First-principles data

a free-standing (110) film of 16 cation layers cut from zinc blende (F-43m) AlN, indexed on a 4.4 × 4.4 × 4.4 Å cell, bare
functional: r2SCAN+rVV10
remark: the same calculation in HSE06 missed its lab check; the k-mesh can miss a band edge
ionization energy from the bulk VBM averaged over both surfaces: 6.44 eV

thermal ALD of Ni2Si on Ni-terminated δ-Ni2Si(100) (axes b < a < c) from Ni(tmeda)Cl2, then SiHCl3, then H2, doses: 10 Pa for 2 s then 100 Pa for 10 s then 100 Pa for 10 s, with 5 s purges, tmeda: tetramethylethylenediamine
functional: a mean-field microkinetic model on rev-vdW-DF2 (worse than guessing on published processes)
remark: this model missed its lab check; growth from the precursor alone may be false; the model has no sink for the precursor's carbon, so any that stays limits growth; some by-products' volatility is assumed; self-limited growth; the amount may depend on the film's assumed reach
net per-cycle Ni growth at 100 °C: 2.3 atoms/nm²
net per-cycle Si growth at 100 °C: 1.1 atoms/nm²
net per-cycle Ni growth at 200 °C: 15 atoms/nm²
net per-cycle Si growth at 200 °C: 11 atoms/nm²
net per-cycle Ni growth at 300 °C: 17 atoms/nm²
net per-cycle Si growth at 300 °C: 8.3 atoms/nm²